crystal; symmetry; system; functional; remark; result
amorphous Ga-Zn oxide (Ga:Zn = 2:1); -; "O atom (bonded to 2 Ga and 1 Zn; 3.08 Å from the defect) at an O vacancy holding one H (charge +1; as H on metal; the missing O was bonded to 2 Ga and 2 Zn; nearest metals Zn at 1.9 Å, Ga at 1.9 Å, Zn at 2.4 Å, Ga at 2.4 Å and Zn at 3.4 Å)"; r2SCAN meta-GGA; "not checked against measurements; a learned potential made the glass; without the cell's charged background, about 0.2 eV higher per unit of positive charge; with the core hole its sign may differ"; "initial-state O 1s binding-energy shift (relative to its element's mean in the defect-free film) 0.38 eV; initial-state O 1s binding-energy shift (relative to the same atom without the defect) -0.10 eV"
non-crystalline HfF₄; -; ligand transfer F* + SiCl2(CH3)2 → Cl* + SiFCl(CH3)2, which hands Cl to a top Hf atom (originally bonded to 6 F), lateral cell area of 1.39 nm²; r2SCAN+rVV10; "this method missed its lab check on barriers; a more strongly bound state lies off this path; one site of one small amorphous model"; overall barrier (largest rise from any state to a later one, desorption included) 0.75 eV
wurtzite AlN with Zn on 8.33% of the cation sites and Zr on 8.33% of the cation sites; -; (0001) film at -1% biaxial strain, one quasi-random Al40Zn4Zr4N48 cell, uniform polarization reversal through the layered hexagonal structure; r2SCAN+rVV10; -; "mean travel of the anions relative to the cations 1.187 Å; effective charge of an anion over its travel -2.94 e"
CH₃CH₂I adsorbed on the (0001) surface of ruthenium precovered with 1.3 dmpd per nm²; -; 1.59 nm² cell, dmpd: 2,4-dimethylpentadienyl; r2SCAN+rVV10//rev-vdW-DF2; "the same calculation in rev-vdW-DF2 missed its lab check on clean surfaces; the clean surface's cell may differ in width"; change in adsorption energy from the clean surface (positive if weaker) 0.18 eV
elementary step RuHF₄* → RuF₄* + H* at the Al/Ru-terminated (110) surface of RuAl; -; -; harmonic transition-state theory on rev-vdW-DF2; this method missed its lab check on barriers; "log10 of the forward rate constant in s⁻¹ (200 °C) 12.3; log10 of the forward rate constant in s⁻¹ (300 °C) 12.6; log10 of the forward rate constant in s⁻¹ (400 °C) 12.8; log10 of the backward rate constant in s⁻¹ (300 °C, per site at unit coverages) 6.1"
surface step Ni(CH₂CHCH₂)₂(ads) → Ni(CH₂CHCH₂)(ads) + CH₂CHCH₂(ads) on Al/Ni-terminated NiAl(110) with a preadsorbed CH₂CHCH₂ coverage of 2.1 nm⁻²; -; simulation cell of 0.94 nm² in the surface plane; rev-vdW-DF2; -; "Ni-C distance in the transition state (breaking bond) 2.98 Å; magnitude of the transition state's imaginary frequency (rigid slab) 114 cm-1; net Bader charge on the adsorbate in the transition state -0.99 e; zero-point correction to the forward barrier -0.02 eV"
chemisorbed H atom on acac-modified Rh(211) (ligand density 2.2 nm⁻²); -; 1.78 nm² cell, acac: acetylacetonate; RPBE//rev-vdW-DF2; the same calculation in rev-vdW-DF2 missed its lab check on clean surfaces; formation energy (against H2(g)) -0.25 eV
vanadium aluminum carbide; P6₃/mmc, hexagonal; niobium at an interstitial site; RPBE on r2SCAN geometries; "not checked against measurements; it pushes an atom of V off its site"; solution energy (against bulk Nb) 3.99 eV
titanium; P6₃/mmc, hexagonal; unsupported nanowire of diameter 0.59 nm with its axis along [101̄0], made, periodic cell containing 8 atoms; r2SCAN meta-GGA; -; "share of the bulk's bonds lost in the ideal cut (bonds of up to 3.45 Å) 46 %; share of undercoordinated atoms in the ideal cut 100 %"
diamond cubic silicon; -; substitutional aluminum dopant paired with carbon at an interstitial site, overall spin moment 1 μB when the defect charge is 0, 0 μB when it is -1, metastable arrangement when it is 0; HISS + one-dimensional multiphonon theory with HSE06 coupling; "from an extrapolated curve; other routes probably dominate; such values missed their lab check badly, and real capture can be far faster"; direct multiphonon capture cross-section at 300 K (hole capture at charge -1) 2.2e-23 cm²
In-Ga-O in the amorphous phase (In:Ga at. ratio 2:1); -; "Ga atom (neighbours O at 1.81, 1.82 and 1.85 Å; H at 1.65 Å; nearest metal In at 3.21 Å; 1.65 Å from the defect) at an O vacancy holding one H (charge +1; as H on metal; the missing O was bonded to 2 In and 1 Ga; nearest metals Ga at 1.9 Å, In at 2.1 Å, In at 2.7 Å, In at 3.3 Å and In at 3.5 Å)"; LAK on r2SCAN geometries; "such values missed their lab check; a learned potential made the glass"; "quadrupole coupling C_Q of ⁷¹Ga 9.3 MHz; field-gradient asymmetry η 0.47"
monoclinic hafnium oxide; -; substitutional lutetium on the hafnium site paired with substitutional sulfur on the oxygen site, charge 0, spin 1/2, on the O site with 3 Hf at a mean 2.08 Å, about C1 symmetry, nucleus: Hf with 6 O at 2.07 to 2.19 Å and 1 S at 2.46 Å, 2.46 Å from the atom with the most spin; HSE06 hybrid DFT; this charge is never the stable one; "net spin on the atom (in its Voronoi cell) -0.001 electrons; net p spin on the atom (in its PAW sphere) -0.001 electrons; net d spin on the atom (in its PAW sphere) -0.002 electrons"